Calculated properties

With r²SCAN, we obtain for PdCu3 on 3C-SiC(001) an interface energy of 1.40 J/m².
Calculations on a film of Sc$_5$Pb$_3$ on 6H-SiC(0001) with r²SCAN yield an interface energy of 1.14 J/m².
With r²SCAN, we obtain for a film of La$_3$In on 3C-SiC(110) an interface energy of 1.21 J/m².
With r²SCAN, we obtain for a film of TiPdGe on Si(111) an interface energy of 0.30 J/m².
With r²SCAN, we obtain for NbIr3 on AlN(000-1) an interface energy of 2.55 J/m².
Calculations on TiSi2 on Si(001), with segregated Er with r²SCAN yield an interface energy of 1.22 J/m².
With r²SCAN, we obtain for Nb3Au2 on diamond(001) an interface energy of 3.74 J/m².
Calculations on a film of BaGe$_6$ on GaN(0001) with r²SCAN yield an interface energy of 1.14 J/m².
Calculations on a film of YTe on 3C-SiC(110) with r²SCAN yield an interface energy of 1.70 J/m².
Calculations on a film of ZrH on α-Ga$_2$O$_3$(0001) with r²SCAN yield an interface energy of -4.68 J/m².
With r²SCAN, we obtain for a film of Ni$_3$Si on Si(111), with In segregation an interface energy of 0.61 J/m².
With r²SCAN, we obtain for Ga on ZnS(001) an interface energy of 0.40 J/m².
Calculations on a film of Li on AlGaAs$_2$(001) with r²SCAN yield an interface energy of -2.17 J/m².
Calculations on RuO2 on GaP(110) with r²SCAN yield an interface energy of -2.31 J/m².
Calculations on α-FeSi2 on Si(110), with segregated S with r²SCAN yield an interface energy of 1.13 J/m².
With r²SCAN, we obtain for a film of Ti$_3$Au on 3C-SiC(110) an interface energy of 0.90 J/m².